Calculated properties

MgB2S4 [#74] by DFT-r2SCAN => formation energy -0.7 eV per atom
Mo3C2 [#31] by DFT-r2SCAN => formation energy 0.0 eV per atom; vs experiment: Mo3C2 (phase not stated): formation enthalpy -64 kJ/mol